tetragonal lanthanum oxide fluoride / r2SCAN / vibrational free energy (50 K) 46 meV/atom / vibrational free energy (100 K) 44 meV/atom / vibrational free energy (200 K) 32 meV/atom / vibrational free energy (298 K) 10 meV/atom / vibrational free energy (600 K) -97 meV/atom / vibrational free energy (1000 K) -297 meV/atom
GdVO4 in P4/nbm / r2SCAN / vibrational free energy (50 K) 70 meV/atom / vibrational free energy (100 K) 68 meV/atom / vibrational free energy (200 K) 59 meV/atom / vibrational free energy (298 K) 43 meV/atom / vibrational free energy (600 K) -43 meV/atom / vibrational free energy (1000 K) -211 meV/atom
GdNbO4 in C2/c / r2SCAN / vibrational free energy (50 K) 66 meV/atom / vibrational free energy (100 K) 64 meV/atom / vibrational free energy (200 K) 55 meV/atom / vibrational free energy (298 K) 37 meV/atom / vibrational free energy (600 K) -52 meV/atom / vibrational free energy (1000 K) -225 meV/atom
monoclinic InGaF$_{4}$ in C2/c / r2SCAN / vibrational free energy (50 K) 44 meV/atom / vibrational free energy (100 K) 40 meV/atom / vibrational free energy (200 K) 24 meV/atom / vibrational free energy (298 K) -3 meV/atom / vibrational free energy (600 K) -123 meV/atom / vibrational free energy (1000 K) -340 meV/atom
rhombohedral KIn(CO$_{3}$)$_{2}$ in R$\bar{3}$ / r2SCAN / vibrational free energy (50 K) 100 meV/atom / vibrational free energy (100 K) 98 meV/atom / vibrational free energy (200 K) 88 meV/atom / vibrational free energy (298 K) 72 meV/atom / vibrational free energy (600 K) -9 meV/atom / vibrational free energy (1000 K) -166 meV/atom
tetragonal AgPN$_{2}$ in I$\bar{4}$2d / r2SCAN / vibrational free energy (50 K) 87 meV/atom / vibrational free energy (100 K) 85 meV/atom / vibrational free energy (200 K) 76 meV/atom / vibrational free energy (298 K) 60 meV/atom / vibrational free energy (600 K) -20 meV/atom / vibrational free energy (1000 K) -178 meV/atom
monoclinic CsOH·3H$_{2}$O in P2$_{1}$/c / r2SCAN+rVV10 / vibrational free energy (50 K) 203 meV/atom / vibrational free energy (100 K) 201 meV/atom / vibrational free energy (200 K) 191 meV/atom / vibrational free energy (298 K) 176 meV/atom / vibrational free energy (600 K) 108 meV/atom / vibrational free energy (1000 K) -20 meV/atom
monoclinic CrGeS$_{3}$ in P2$_{1}$/m / r2SCAN+rVV10 / vibrational free energy (50 K) 42 meV/atom / vibrational free energy (100 K) 40 meV/atom / vibrational free energy (200 K) 27 meV/atom / vibrational free energy (298 K) 4 meV/atom / vibrational free energy (600 K) -107 meV/atom / vibrational free energy (1000 K) -314 meV/atom
orthorhombic BaRuOF$_{4}$ in Pbcm / r2SCAN / vibrational free energy (50 K) 51 meV/atom / vibrational free energy (100 K) 48 meV/atom / vibrational free energy (200 K) 35 meV/atom / vibrational free energy (298 K) 12 meV/atom / vibrational free energy (600 K) -96 meV/atom / vibrational free energy (1000 K) -296 meV/atom
monoclinic MnGa$_{2}$AlS$_{6}$ in C2/c / r2SCAN / vibrational free energy (50 K) 43 meV/atom / vibrational free energy (100 K) 41 meV/atom / vibrational free energy (200 K) 27 meV/atom / vibrational free energy (298 K) 4 meV/atom / vibrational free energy (600 K) -108 meV/atom / vibrational free energy (1000 K) -314 meV/atom
monoclinic Ca$_{2}$ZnBiAs in P2$_{1}$/m / r2SCAN+rVV10 / vibrational free energy (50 K) 23 meV/atom / vibrational free energy (100 K) 17 meV/atom / vibrational free energy (200 K) -8 meV/atom / vibrational free energy (298 K) -45 meV/atom / vibrational free energy (600 K) -201 meV/atom / vibrational free energy (1000 K) -468 meV/atom
orthorhombic Rb$_{2}$Al$_{2}$Si$_{3}$O$_{10}$ in Fdd2 / r2SCAN / vibrational free energy (50 K) 87 meV/atom / vibrational free energy (100 K) 85 meV/atom / vibrational free energy (200 K) 74 meV/atom / vibrational free energy (298 K) 57 meV/atom / vibrational free energy (600 K) -27 meV/atom / vibrational free energy (1000 K) -189 meV/atom
tetragonal SrAuSi$_{3}$ in I4mm / r2SCAN / vibrational free energy (50 K) 35 meV/atom / vibrational free energy (100 K) 31 meV/atom / vibrational free energy (200 K) 14 meV/atom / vibrational free energy (298 K) -14 meV/atom / vibrational free energy (600 K) -142 meV/atom / vibrational free energy (1000 K) -370 meV/atom
trigonal BiCoSeO$_{6}$ in P$\bar{3}$1c / r2SCAN+U / vibrational free energy (50 K) 74 meV/atom / vibrational free energy (100 K) 73 meV/atom / vibrational free energy (200 K) 64 meV/atom / vibrational free energy (298 K) 50 meV/atom / vibrational free energy (600 K) -30 meV/atom / vibrational free energy (1000 K) -190 meV/atom
orthorhombic Ga$_{2}$Te$_{5}$ (digallium pentatelluride) in Cmc2$_{1}$ / r2SCAN+rVV10 / vibrational free energy (50 K) 20 meV/atom / vibrational free energy (100 K) 12 meV/atom / vibrational free energy (200 K) -16 meV/atom / vibrational free energy (298 K) -57 meV/atom / vibrational free energy (600 K) -224 meV/atom / vibrational free energy (1000 K) -507 meV/atom
hexagonal LaInO$_{3}$ (lanthanum indium oxide) in P6$_{3}$cm / r2SCAN / vibrational free energy (50 K) 53 meV/atom / vibrational free energy (100 K) 51 meV/atom / vibrational free energy (200 K) 39 meV/atom / vibrational free energy (298 K) 19 meV/atom / vibrational free energy (600 K) -81 meV/atom / vibrational free energy (1000 K) -271 meV/atom